{"formula": "Mn₄Ir₂Rh₄Pt₂AlGa₃", "sg": "Fmm2", "xc": "PBEsol", "density [g/cm³]": 12.50, "mean distance to the nearest neighbour [Å]": 2.591, "lattice constant a [Å]": 8.501, "lattice constant b [Å]": 8.505, "lattice constant c [Å]": 12.07, "mean distance from Al to its 14 nearest neighbours [Å]": 2.774}
{"formula": "Ti2TaRuAl4", "sg": "Pmm2", "case": "Mo substituting for Ta, 1 in 4", "xc": "r2SCAN+SOC", "density of states within about 0.4 eV of the Fermi level [states/eV per atom]": 0.623}